First-principles data

We ran r2SCAN+rVV10 on a full inhibitor layer of phenylphosphonic acid (bound by PhPO3H2 + OH* → PC6H6O3* + H2O) on amorphous SiO2 with 4.1 OH per nm² (1.45 nm² cell, 3.4 molecules per nm²) (remark: one patch of a glass that a learned potential made; the slab has a lower form) and found that its E_HOMO − E_vac of the slab is -6.05 eV and its energy of the slab's lowest empty electronic level with the vacuum level at zero is -1.71 eV.